Relaxed structures from a DFT study of C substituting for Si at the coincidence interface of tetragonal MoSi2(110) with N-terminated WC-type TaN(0001)

They can include metastable forms and reference structures, such as a clean host or a free molecule. Learned potentials proposed many of the starting structures, and made any amorphous part.

A periodic cell (CMo26N36Si51Ta27), relaxed in r2SCAN with the first 30 atoms held:
141
Lattice="9.0347 0 0 4.4959 7.8367 0 0.5034 -0.3891 24.8409" pbc="T T T"
Ta 1.524 0.861 20.766
Ta 4.496 0.863 20.803
Ta 2.999 3.505 20.783
Ta 9.02 3.482 20.843
Ta 4.472 6.081 20.781
Ta 7.511 6.122 20.767
Ta 10.539 6.083 20.791
Ta 7.519 0.87 20.866
Ta 6.007 3.479 20.857
N 9.16 1.657 22.003
N 10.509 4.342 21.984
N 4.483 4.357 21.986
N 7.504 4.51 22
N 12.018 6.946 21.991
N 2.969 1.717 22.114
N 5.902 1.678 22.077
N 5.995 6.963 22.062
N 8.972 6.95 22.118
Mo 2.975 -0.02 23.654
Si 9.589 1.343 23.716
Si 7.448 5.036 23.714
Si 5.285 6.551 23.707
Si 5.327 1.342 23.775
Si 2.987 2.552 23.764
Si 9.707 6.548 23.767
Mo 9.79 3.927 23.936
Mo 7.496 -0.088 23.971
Mo 5.165 3.935 23.969
Si 11.974 5.192 24.121
Si 7.537 2.621 24.21
Si 5.882 7.578 1.189
Si 3.58 1.012 1.253
Si 8.138 0.995 1.307
Mo 5.844 2.324 1.349
Mo 10.388 2.334 1.272
Si 3.613 3.636 1.311
Si 5.832 4.973 1.306
Mo 8.114 6.26 1.271
Si 10.369 7.572 1.312
Si 8.149 3.658 1.412
Si 10.354 4.935 1.355
Mo 12.643 6.261 1.353
Mo 2.491 0.38 3.553
Mo 7.008 0.389 3.577
Si 4.748 1.689 3.591
Si 9.283 1.689 3.564
Si 2.468 2.981 3.557
Si 6.983 2.982 3.594
Mo 4.743 4.296 3.579
Mo 9.259 4.304 3.582
Si 7.006 5.624 3.562
Si 11.536 5.621 3.581
Si 4.727 6.91 3.576
Si 9.231 6.907 3.551
Si 3.61 1.033 5.835
Mo 5.877 2.354 5.837
Mo 10.4 2.351 5.824
Si 3.635 3.664 5.84
Si 8.153 3.661 5.844
Si 5.862 4.952 5.839
Mo 8.14 6.269 5.834
Mo 12.656 6.258 5.839
Si 5.876 7.579 5.836
Si 10.404 7.578 5.828
Si 8.134 1.031 5.859
Si 10.394 4.96 5.865
Mo 7.064 0.409 8.043
Mo 2.505 0.386 8.095
Si 4.776 1.676 8.108
Si 9.271 1.685 8.11
Si 2.466 2.988 8.077
Si 7.011 2.999 8.106
Mo 4.757 4.319 8.119
Mo 9.278 4.316 8.119
Si 7.04 5.642 8.072
Si 4.746 6.925 8.15
Si 9.302 6.941 8.085
Si 11.547 5.658 8.186
Si 3.561 1.079 10.3
Mo 10.361 2.315 10.343
Mo 5.793 2.398 10.276
Si 3.507 3.576 10.291
Si 6.035 5 10.299
Mo 8.205 6.306 10.322
Si 8.013 1.081 10.374
Si 8.182 3.656 10.353
Si 10.444 4.91 10.372
Mo 12.771 6.19 10.405
Si 5.96 7.552 10.442
C 5.081 0.268 11.093
Si 4.689 4.392 12.088
Si 6.412 1.222 12.246
Mo 10.499 6.639 12.185
Mo 8.714 -0.105 12.52
Si 7.962 5.711 12.658
Si 10.524 2.594 12.849
N 6 1.709 13.839
N 2.817 1.813 13.797
N 9.118 1.772 13.768
N 10.505 4.175 13.763
N 4.514 4.333 13.793
N 7.531 4.441 13.777
N 8.976 6.822 13.777
N 11.918 6.917 13.843
N 5.88 6.965 13.809
Ta 4.437 0.86 15.005
Ta 6.015 3.465 15.027
Ta 4.475 6.074 15.05
Ta 1.475 0.801 15.066
Ta 7.529 0.89 15.087
Ta 3.024 3.477 15.055
Ta 8.954 3.5 15.057
Ta 10.494 6.02 15.067
Ta 7.447 6.12 15.123
N 2.997 1.725 16.514
N 5.994 1.722 16.502
N 9.006 1.73 16.539
N 4.506 4.337 16.506
N 7.496 4.349 16.526
N 10.503 4.332 16.513
N 9.001 6.963 16.507
N 12.001 6.965 16.531
N 5.964 6.95 16.55
Ta 1.486 0.865 17.933
Ta 4.502 0.863 17.922
Ta 2.992 3.471 17.922
Ta 5.999 3.471 17.934
Ta 9.005 3.473 17.942
Ta 4.478 6.084 17.928
Ta 7.494 6.088 17.943
Ta 10.506 6.09 17.932
Ta 7.506 0.863 17.951
N 3.002 1.748 19.334
N 4.496 4.346 19.325
N 10.514 4.345 19.329
N 5.98 6.956 19.328
N 9.018 6.963 19.339
N 12.013 6.96 19.334
N 6.002 1.736 19.371
N 9.022 1.738 19.356
N 7.505 4.349 19.353

A periodic cell (CMo26N36Si51Ta27), relaxed in r2SCAN with the first 30 atoms held:
141
Lattice="9.0347 0 0 4.4959 7.8367 0 0.5034 -0.3891 24.8409" pbc="T T T"
Ta 1.524 0.861 20.766
Ta 4.496 0.863 20.803
Ta 2.999 3.505 20.783
Ta 9.02 3.482 20.843
Ta 4.472 6.081 20.781
Ta 7.511 6.122 20.767
Ta 10.539 6.083 20.791
Ta 7.519 0.87 20.866
Ta 6.007 3.479 20.857
N 9.16 1.657 22.003
N 10.509 4.342 21.984
N 4.483 4.357 21.986
N 7.504 4.51 22
N 12.018 6.946 21.991
N 2.969 1.717 22.114
N 5.902 1.678 22.077
N 5.995 6.963 22.062
N 8.972 6.95 22.118
Mo 2.975 -0.02 23.654
Si 9.589 1.343 23.716
Si 7.448 5.036 23.714
Si 5.285 6.551 23.707
Si 5.327 1.342 23.775
Si 2.987 2.552 23.764
Si 9.707 6.548 23.767
Mo 9.79 3.927 23.936
Mo 7.496 -0.088 23.971
Mo 5.165 3.935 23.969
Si 11.974 5.192 24.121
Si 7.537 2.621 24.21
Si 5.846 7.566 1.188
Si 3.543 0.999 1.25
Si 8.103 0.981 1.31
Mo 5.809 2.312 1.34
Mo 10.351 2.322 1.265
Si 3.578 3.623 1.303
Si 5.797 4.962 1.309
Mo 8.078 6.246 1.265
Si 10.332 7.56 1.303
Si 8.112 3.647 1.412
Si 10.32 4.924 1.353
Mo 12.607 6.248 1.356
Mo 2.421 0.358 3.545
Si 9.162 6.883 3.55
Mo 6.936 0.364 3.571
Si 4.678 1.664 3.58
Si 9.214 1.665 3.554
Si 2.4 2.956 3.551
Si 6.912 2.959 3.59
Mo 4.674 4.27 3.573
Mo 9.193 4.278 3.577
Si 6.936 5.6 3.559
Si 11.467 5.598 3.574
Si 4.659 6.886 3.581
Si 3.506 0.993 5.822
Si 8.036 0.997 5.826
Mo 5.774 2.318 5.829
Mo 10.293 2.308 5.824
Si 3.531 3.625 5.831
Si 8.047 3.623 5.841
Si 5.759 4.917 5.834
Si 10.289 4.922 5.846
Mo 8.028 6.229 5.814
Mo 12.555 6.224 5.829
Si 5.772 7.541 5.845
Si 10.3 7.541 5.844
Mo 6.867 0.33 8.029
Mo 2.369 0.342 8.095
Si 9.123 1.631 8.11
Si 4.628 1.66 8.098
Si 2.328 2.934 8.071
Si 6.897 2.94 8.1
Mo 4.618 4.269 8.107
Mo 9.149 4.265 8.096
Si 6.907 5.596 8.069
Si 11.409 5.574 8.139
Si 9.143 6.88 8.077
Si 4.585 6.893 8.165
Si 5.718 -0.127 10.259
Mo 10.207 2.276 10.348
Mo 5.738 2.43 10.27
Si 3.372 3.496 10.283
Si 7.996 3.65 10.312
Si 5.867 5 10.275
Mo 8.036 6.251 10.319
Si 3.422 0.976 10.373
Si 10.201 4.806 10.417
Mo 12.515 6.103 10.38
Si 5.737 7.523 10.395
C 7.827 1.917 11.177
Si 4.557 4.372 12.07
Si 6.28 1.223 12.241
Mo 8.616 0.462 12.278
Mo 10.83 6.449 12.263
Si 10.627 2.649 12.843
Si 7.6 6.094 12.769
N 10.597 4.27 13.713
N 6.038 1.758 13.847
N 9.218 1.821 13.802
N 2.902 1.865 13.783
N 4.589 4.378 13.782
N 7.575 4.548 13.81
N 6.208 6.901 13.779
N 9.033 6.914 13.789
N 12.114 7.006 13.812
Ta 4.525 0.892 15.018
Ta 6.093 3.508 15.018
Ta 9.018 3.562 15.033
Ta 4.568 6.123 15.026
Ta 1.582 0.813 15.051
Ta 7.615 0.912 15.069
Ta 3.092 3.535 15.059
Ta 10.577 6.083 15.069
Ta 7.587 6.127 15.219
N 6.057 1.747 16.504
N 3.046 1.751 16.507
N 9.073 1.754 16.535
N 4.566 4.375 16.498
N 10.56 4.365 16.503
N 9.086 7.001 16.544
N 12.07 6.991 16.519
N 7.556 4.358 16.552
N 6.036 6.978 16.557
Ta 1.529 0.882 17.929
Ta 4.549 0.887 17.93
Ta 7.554 0.883 17.946
Ta 3.034 3.492 17.918
Ta 6.042 3.488 17.935
Ta 9.052 3.487 17.938
Ta 4.525 6.106 17.921
Ta 10.557 6.112 17.934
Ta 7.542 6.106 17.972
N 3.025 1.76 19.336
N 4.522 4.358 19.324
N 10.543 4.358 19.328
N 6.001 6.967 19.332
N 9.049 6.977 19.348
N 12.042 6.973 19.333
N 6.029 1.747 19.373
N 9.05 1.75 19.354
N 7.533 4.354 19.358

A periodic cell (CMo26N36Si51Ta27), relaxed in r2SCAN with the first 30 atoms held:
141
Lattice="9.0347 0 0 4.4959 7.8367 0 0.5034 -0.3891 24.8409" pbc="T T T"
Ta 1.524 0.861 20.766
Ta 4.496 0.863 20.803
Ta 2.999 3.505 20.783
Ta 9.02 3.482 20.843
Ta 4.472 6.081 20.781
Ta 7.511 6.122 20.767
Ta 10.539 6.083 20.791
Ta 7.519 0.87 20.866
Ta 6.007 3.479 20.857
N 9.16 1.657 22.003
N 10.509 4.342 21.984
N 4.483 4.357 21.986
N 7.504 4.51 22
N 12.018 6.946 21.991
N 2.969 1.717 22.114
N 5.902 1.678 22.077
N 5.995 6.963 22.062
N 8.972 6.95 22.118
Mo 2.975 -0.02 23.654
Si 9.589 1.343 23.716
Si 7.448 5.036 23.714
Si 5.285 6.551 23.707
Si 5.327 1.342 23.775
Si 2.987 2.552 23.764
Si 9.707 6.548 23.767
Mo 9.79 3.927 23.936
Mo 7.496 -0.088 23.971
Mo 5.165 3.935 23.969
Si 11.974 5.192 24.121
Si 7.537 2.621 24.21
Si 5.876 7.575 1.193
Si 3.574 1.009 1.258
Si 8.132 0.992 1.312
Mo 10.382 2.331 1.274
Si 3.607 3.633 1.314
Si 5.826 4.97 1.31
Mo 8.109 6.256 1.273
Si 10.364 7.569 1.314
Mo 5.839 2.321 1.35
Si 8.143 3.655 1.417
Si 10.348 4.932 1.358
Mo 12.637 6.258 1.356
Mo 2.479 0.375 3.556
Mo 6.996 0.384 3.582
Si 4.735 1.683 3.597
Si 9.275 1.685 3.574
Si 2.456 2.973 3.564
Si 6.971 2.978 3.6
Mo 4.731 4.289 3.583
Mo 9.248 4.296 3.587
Si 6.995 5.617 3.568
Si 11.524 5.615 3.585
Si 4.716 6.905 3.583
Si 9.221 6.901 3.56
Si 3.591 1.021 5.85
Mo 5.869 2.325 5.845
Mo 10.386 2.34 5.844
Si 3.608 3.653 5.839
Mo 8.122 6.257 5.829
Mo 12.626 6.275 5.841
Si 5.862 7.572 5.845
Si 10.388 7.571 5.846
Si 8.119 1.027 5.854
Si 8.139 3.649 5.855
Si 5.846 4.948 5.852
Si 10.379 4.945 5.873
Mo 4.764 4.337 8.022
Mo 2.48 0.374 8.114
Mo 7.005 0.395 8.143
Si 4.718 1.722 8.11
Si 9.279 1.681 8.142
Si 6.978 2.997 8.11
Mo 9.263 4.286 8.121
Si 6.999 5.606 8.083
Si 4.724 6.916 8.142
Si 9.253 6.893 8.076
Si 2.496 2.995 8.166
Si 11.554 5.586 8.181
Si 3.586 0.958 10.338
Mo 5.694 2.409 10.304
Si 8.121 3.635 10.347
Si 5.834 4.964 10.293
Mo 8.142 6.201 10.3
Si 10.229 7.649 10.294
Si 8.129 1.125 10.431
Mo 10.408 2.294 10.399
Si 10.465 4.76 10.383
Mo 12.652 6.297 10.372
Si 5.928 7.481 10.49
C 3.62 2.74 10.98
Si 4.27 4.224 11.953
Si 6.477 1.092 12.255
Mo 10.769 6.313 12.275
Mo 8.835 -0.028 12.647
Si 8.019 5.745 12.646
Si 10.524 2.637 12.866
N 4.479 4.306 13.713
N 10.515 4.258 13.721
N 6.01 1.682 13.808
N 2.816 1.831 13.795
N 9.118 1.788 13.781
N 7.561 4.465 13.762
N 9.037 6.834 13.753
N 5.943 6.971 13.811
N 11.983 6.895 13.894
Ta 4.457 0.868 14.986
Ta 6.016 3.478 14.973
Ta 4.511 6.068 15.032
Ta 1.493 0.832 15.085
Ta 7.55 0.897 15.086
Ta 3.029 3.481 15.054
Ta 8.97 3.523 15.059
Ta 10.504 6.039 15.099
Ta 7.474 6.13 15.111
N 3.008 1.733 16.512
N 6.004 1.73 16.488
N 9.014 1.734 16.548
N 4.522 4.338 16.482
N 10.511 4.343 16.514
N 7.502 4.357 16.51
N 5.977 6.957 16.548
N 9.013 6.973 16.507
N 12.023 6.974 16.541
Ta 1.494 0.868 17.936
Ta 4.509 0.87 17.917
Ta 2.999 3.475 17.919
Ta 6.007 3.475 17.918
Ta 9.012 3.477 17.94
Ta 4.489 6.087 17.924
Ta 7.501 6.093 17.94
Ta 10.516 6.096 17.939
Ta 7.513 0.868 17.951
N 3.007 1.751 19.333
N 4.503 4.347 19.32
N 10.519 4.347 19.329
N 7.507 4.351 19.349
N 5.984 6.957 19.327
N 9.021 6.967 19.339
N 12.02 6.963 19.334
N 6.005 1.74 19.367
N 9.026 1.741 19.356

A periodic cell (CMo26N36Si51Ta27), relaxed in r2SCAN with the first 30 atoms held:
141
Lattice="9.0347 0 0 4.4959 7.8367 0 0.5034 -0.3891 24.8409" pbc="T T T"
Ta 1.524 0.861 20.766
Ta 4.496 0.863 20.803
Ta 2.999 3.505 20.783
Ta 9.02 3.482 20.843
Ta 4.472 6.081 20.781
Ta 7.511 6.122 20.767
Ta 10.539 6.083 20.791
Ta 7.519 0.87 20.866
Ta 6.007 3.479 20.857
N 9.16 1.657 22.003
N 10.509 4.342 21.984
N 4.483 4.357 21.986
N 7.504 4.51 22
N 12.018 6.946 21.991
N 2.969 1.717 22.114
N 5.902 1.678 22.077
N 5.995 6.963 22.062
N 8.972 6.95 22.118
Mo 2.975 -0.02 23.654
Si 9.589 1.343 23.716
Si 7.448 5.036 23.714
Si 5.285 6.551 23.707
Si 5.327 1.342 23.775
Si 2.987 2.552 23.764
Si 9.707 6.548 23.767
Mo 9.79 3.927 23.936
Mo 7.496 -0.088 23.971
Mo 5.165 3.935 23.969
Si 11.974 5.192 24.121
Si 7.537 2.621 24.21
Si 5.877 7.549 1.193
Si 3.575 0.981 1.259
Si 8.131 0.965 1.315
Mo 10.384 2.304 1.288
Si 3.61 3.608 1.313
Si 5.825 4.943 1.316
Mo 8.11 6.229 1.289
Si 10.366 7.544 1.316
Mo 5.841 2.296 1.359
Si 8.145 3.627 1.418
Si 10.349 4.904 1.36
Mo 12.636 6.23 1.369
Mo 2.482 0.325 3.577
Mo 6.997 0.332 3.603
Si 4.739 1.633 3.601
Si 9.275 1.633 3.573
Si 2.457 2.922 3.567
Si 6.969 2.925 3.606
Mo 4.732 4.24 3.604
Mo 9.249 4.246 3.602
Si 6.997 5.569 3.575
Si 11.528 5.566 3.59
Si 4.717 6.854 3.591
Si 9.22 6.851 3.564
Si 3.592 0.946 5.858
Si 8.118 0.951 5.864
Mo 5.865 2.262 5.877
Mo 10.381 2.264 5.855
Si 3.616 3.579 5.85
Si 8.136 3.576 5.861
Si 5.846 4.871 5.854
Si 10.372 4.874 5.87
Mo 8.12 6.184 5.857
Mo 12.635 6.188 5.88
Si 5.865 7.499 5.86
Si 10.387 7.497 5.857
Mo 2.484 0.283 8.132
Si 4.735 1.601 8.136
Si 9.254 1.58 8.148
Si 2.447 2.871 8.099
Si 6.994 2.906 8.132
Mo 9.259 4.196 8.13
Si 7.018 5.53 8.092
Si 9.264 6.824 8.125
Mo 7.001 0.31 8.176
Mo 4.746 4.191 8.156
Si 11.524 5.516 8.164
Si 4.732 6.819 8.176
Si 3.517 3.421 10.295
Si 5.987 4.916 10.307
Mo 8.163 6.151 10.307
Si 3.539 0.889 10.439
Mo 10.362 2.202 10.368
Si 8.163 3.547 10.405
Si 10.404 4.704 10.393
Mo 12.652 6.111 10.369
Si 10.265 7.612 10.408
Si 8.082 0.972 10.477
Mo 5.825 2.333 10.492
Si 5.93 7.414 10.542
Si 4.544 4.477 12.09
Mo 10.782 6.188 12.298
C 5.984 1.964 12.416
Si 8.147 5.731 12.649
Mo 9.037 -0.016 12.714
Si 10.589 2.637 12.823
N 6.023 1.783 13.655
N 9.119 1.811 13.733
N 10.515 4.301 13.676
N 2.869 1.869 13.779
N 4.538 4.386 13.794
N 7.583 4.504 13.772
N 9.043 6.902 13.76
N 5.974 7.004 13.796
N 11.999 6.993 13.815
Ta 4.449 0.9 14.972
Ta 7.539 0.929 15.049
Ta 8.993 3.541 15.043
Ta 6.043 3.56 15.021
Ta 1.507 0.897 15.087
Ta 3.028 3.526 15.058
Ta 4.496 6.13 15.064
Ta 10.519 6.096 15.084
Ta 7.485 6.173 15.098
N 3.014 1.774 16.5
N 6.004 1.767 16.454
N 9.019 1.761 16.524
N 4.523 4.374 16.491
N 7.513 4.393 16.507
N 10.519 4.373 16.504
N 5.976 7 16.543
N 9.015 7.008 16.498
N 12.024 7.014 16.518
Ta 1.496 0.894 17.933
Ta 4.515 0.895 17.91
Ta 7.514 0.895 17.935
Ta 3.003 3.501 17.922
Ta 6.013 3.499 17.923
Ta 9.018 3.5 17.935
Ta 4.492 6.114 17.928
Ta 7.505 6.12 17.937
Ta 10.519 6.12 17.934
N 3.011 1.763 19.328
N 9.025 1.755 19.348
N 4.505 4.361 19.321
N 7.512 4.366 19.344
N 10.521 4.362 19.324
N 5.988 6.973 19.324
N 9.023 6.981 19.333
N 12.02 6.983 19.328
N 6.008 1.752 19.359

A periodic cell (CMo26N36Si51Ta27), relaxed in r2SCAN with the first 30 atoms held:
141
Lattice="9.0347 0 0 4.4959 7.8367 0 0.5034 -0.3891 24.8409" pbc="T T T"
Ta 1.524 0.861 20.766
Ta 4.496 0.863 20.803
Ta 2.999 3.505 20.783
Ta 9.02 3.482 20.843
Ta 4.472 6.081 20.781
Ta 7.511 6.122 20.767
Ta 10.539 6.083 20.791
Ta 7.519 0.87 20.866
Ta 6.007 3.479 20.857
N 9.16 1.657 22.003
N 10.509 4.342 21.984
N 4.483 4.357 21.986
N 7.504 4.51 22
N 12.018 6.946 21.991
N 2.969 1.717 22.114
N 5.902 1.678 22.077
N 5.995 6.963 22.062
N 8.972 6.95 22.118
Mo 2.975 -0.02 23.654
Si 9.589 1.343 23.716
Si 7.448 5.036 23.714
Si 5.285 6.551 23.707
Si 5.327 1.342 23.775
Si 2.987 2.552 23.764
Si 9.707 6.548 23.767
Mo 9.79 3.927 23.936
Mo 7.496 -0.088 23.971
Mo 5.165 3.935 23.969
Si 11.974 5.192 24.121
Si 7.537 2.621 24.21
Si 5.875 7.58 1.185
Si 3.574 1.016 1.25
Si 8.13 0.997 1.307
Mo 5.837 2.326 1.345
Mo 10.38 2.337 1.266
Si 3.606 3.639 1.307
Si 5.827 4.976 1.304
Mo 8.108 6.263 1.266
Mo 12.637 6.264 1.349
Si 10.362 7.575 1.308
Si 8.14 3.662 1.409
Si 10.347 4.938 1.353
Mo 2.479 0.387 3.542
Si 2.455 2.986 3.55
Mo 6.995 0.393 3.575
Si 4.735 1.694 3.588
Si 9.268 1.694 3.556
Si 6.97 2.989 3.592
Mo 4.73 4.303 3.573
Mo 9.245 4.309 3.574
Si 6.995 5.631 3.558
Si 11.523 5.628 3.57
Si 4.716 6.917 3.568
Si 9.22 6.914 3.551
Si 3.59 1.037 5.829
Si 8.112 1.044 5.838
Mo 5.858 2.349 5.833
Mo 10.38 2.35 5.805
Si 3.61 3.668 5.827
Si 5.848 4.963 5.817
Si 10.368 4.97 5.833
Mo 8.115 6.283 5.815
Mo 12.627 6.279 5.835
Si 5.863 7.589 5.833
Si 10.38 7.589 5.848
Si 8.133 3.668 5.861
Si 2.393 3.023 8.041
Mo 9.228 4.3 8.039
Mo 2.479 0.408 8.08
Mo 7.01 0.409 8.132
Si 4.735 1.693 8.102
Si 9.255 1.706 8.121
Si 6.988 3.022 8.11
Mo 4.731 4.34 8.066
Si 7.008 5.639 8.07
Si 11.512 5.638 8.127
Si 4.734 6.949 8.112
Si 9.259 6.896 8.118
Si 3.562 3.431 10.062
Mo 5.817 2.44 10.285
Si 8.212 3.737 10.332
Si 5.939 5.011 10.3
Mo 8.107 6.283 10.296
Mo 12.717 6.265 10.341
Si 3.569 0.993 10.422
Si 8.122 1.193 10.421
Mo 10.384 2.348 10.353
Si 5.929 7.569 10.416
Si 10.293 7.591 10.357
C 11.848 4.542 11.324
Si 4.546 4.249 12.097
Si 6.483 1.196 12.25
Mo 10.811 6.044 12.269
Mo 8.77 -0.026 12.606
Si 8.062 5.724 12.63
Si 10.562 2.591 12.86
N 10.51 4.222 13.743
N 6.012 1.665 13.831
N 2.853 1.82 13.789
N 9.121 1.773 13.771
N 4.53 4.315 13.807
N 7.562 4.454 13.764
N 9.039 6.813 13.761
N 5.924 6.966 13.823
N 11.961 6.864 13.855
Ta 4.459 0.851 14.991
Ta 6.038 3.463 15.016
Ta 4.511 6.069 15.048
Ta 1.494 0.822 15.076
Ta 7.549 0.879 15.088
Ta 3.026 3.467 15.079
Ta 8.969 3.501 15.064
Ta 10.497 6.022 15.101
Ta 7.472 6.117 15.107
N 3.007 1.724 16.515
N 6.006 1.716 16.498
N 9.014 1.725 16.546
N 4.524 4.333 16.503
N 7.505 4.347 16.519
N 10.51 4.333 16.523
N 9.014 6.962 16.508
N 12.018 6.963 16.538
N 5.976 6.952 16.551
Ta 1.494 0.862 17.936
Ta 4.509 0.862 17.921
Ta 3.001 3.469 17.927
Ta 6.008 3.468 17.931
Ta 9.012 3.47 17.944
Ta 4.489 6.082 17.93
Ta 7.501 6.087 17.941
Ta 10.515 6.089 17.942
Ta 7.514 0.861 17.952
N 3.007 1.746 19.335
N 4.503 4.343 19.326
N 10.519 4.344 19.332
N 5.985 6.955 19.328
N 9.021 6.964 19.34
N 12.02 6.96 19.335
N 6.006 1.735 19.37
N 9.026 1.736 19.357
N 7.509 4.349 19.352

A periodic cell (CMo26N36Si51Ta27), relaxed in r2SCAN with the first 30 atoms held:
141
Lattice="9.0347 0 0 4.4959 7.8367 0 0.5034 -0.3891 24.8409" pbc="T T T"
Ta 1.524 0.861 20.766
Ta 4.496 0.863 20.803
Ta 2.999 3.505 20.783
Ta 9.02 3.482 20.843
Ta 4.472 6.081 20.781
Ta 7.511 6.122 20.767
Ta 10.539 6.083 20.791
Ta 7.519 0.87 20.866
Ta 6.007 3.479 20.857
N 9.16 1.657 22.003
N 10.509 4.342 21.984
N 4.483 4.357 21.986
N 7.504 4.51 22
N 12.018 6.946 21.991
N 2.969 1.717 22.114
N 5.902 1.678 22.077
N 5.995 6.963 22.062
N 8.972 6.95 22.118
Mo 2.975 -0.02 23.654
Si 9.589 1.343 23.716
Si 7.448 5.036 23.714
Si 5.285 6.551 23.707
Si 5.327 1.342 23.775
Si 2.987 2.552 23.764
Si 9.707 6.548 23.767
Mo 9.79 3.927 23.936
Mo 7.496 -0.088 23.971
Mo 5.165 3.935 23.969
Si 11.974 5.192 24.121
Si 7.537 2.621 24.21
Si 5.853 7.572 1.194
Si 3.55 1.006 1.26
Si 8.109 0.988 1.316
Mo 5.816 2.319 1.346
Mo 10.357 2.329 1.271
Si 3.584 3.63 1.309
Si 5.804 4.969 1.314
Mo 8.085 6.254 1.271
Si 10.339 7.566 1.312
Si 8.118 3.653 1.417
Si 10.326 4.931 1.359
Mo 12.614 6.255 1.359
Mo 2.435 0.369 3.555
Mo 6.949 0.378 3.58
Si 4.691 1.677 3.593
Si 9.227 1.677 3.57
Si 2.413 2.968 3.561
Si 6.926 2.973 3.601
Mo 4.688 4.283 3.581
Mo 9.205 4.293 3.585
Si 6.952 5.613 3.571
Si 11.481 5.61 3.584
Si 4.672 6.9 3.589
Si 9.174 6.895 3.563
Si 3.525 1.01 5.843
Mo 5.806 2.317 5.841
Mo 10.313 2.326 5.827
Si 3.546 3.645 5.848
Si 5.783 4.943 5.837
Mo 8.048 6.247 5.841
Mo 12.558 6.267 5.838
Si 8.05 1.015 5.851
Si 8.07 3.643 5.859
Si 10.307 4.942 5.858
Si 5.793 7.557 5.864
Si 10.317 7.562 5.854
Mo 4.608 4.28 8.009
Mo 2.397 0.357 8.117
Mo 6.919 0.381 8.145
Si 4.655 1.703 8.111
Si 9.186 1.661 8.108
Si 2.384 2.969 8.09
Si 6.894 3.019 8.107
Mo 9.177 4.29 8.117
Si 6.884 5.585 8.147
Si 11.442 5.603 8.148
Si 9.151 6.884 8.119
Si 4.65 6.856 8.189
Si 5.623 -0.142 10.315
Mo 10.324 2.297 10.337
Mo 5.805 2.523 10.302
Si 8.087 3.612 10.326
Si 3.522 3.658 10.273
Si 3.483 1.042 10.372
Si 8.042 1.153 10.396
Si 10.315 4.818 10.431
Mo 8.022 6.221 10.363
Mo 12.525 6.25 10.394
Si 5.874 7.485 10.456
C 6.541 4.54 10.974
Si 4.908 4.581 11.962
Si 6.406 1.116 12.254
Mo 10.688 6.384 12.292
Mo 8.749 -0.042 12.502
Si 10.583 2.618 12.829
Si 7.602 6.071 12.762
N 9.178 1.775 13.741
N 10.556 4.254 13.702
N 4.628 4.376 13.703
N 6.139 6.898 13.734
N 6.057 1.715 13.829
N 2.887 1.839 13.765
N 7.574 4.55 13.811
N 9.023 6.901 13.801
N 12.023 6.907 13.877
Ta 4.502 0.889 15.005
Ta 3.088 3.518 15.016
Ta 6.078 3.492 14.992
Ta 9.009 3.534 15.023
Ta 4.569 6.085 15.021
Ta 1.557 0.826 15.052
Ta 7.603 0.898 15.073
Ta 10.544 6.052 15.092
Ta 7.563 6.124 15.214
N 3.035 1.749 16.496
N 6.044 1.735 16.496
N 9.06 1.743 16.525
N 10.55 4.347 16.501
N 4.561 4.361 16.476
N 7.547 4.352 16.54
N 6.017 6.966 16.549
N 9.068 6.989 16.542
N 12.058 6.977 16.533
Ta 1.521 0.876 17.925
Ta 4.538 0.88 17.925
Ta 7.543 0.873 17.945
Ta 3.026 3.484 17.907
Ta 6.035 3.479 17.926
Ta 9.043 3.479 17.934
Ta 4.517 6.097 17.918
Ta 10.547 6.102 17.939
Ta 7.532 6.099 17.968
N 3.021 1.757 19.331
N 4.518 4.351 19.32
N 10.538 4.351 19.326
N 5.996 6.964 19.329
N 9.042 6.973 19.347
N 12.037 6.968 19.334
N 6.023 1.743 19.37
N 9.044 1.745 19.352
N 7.527 4.349 19.355
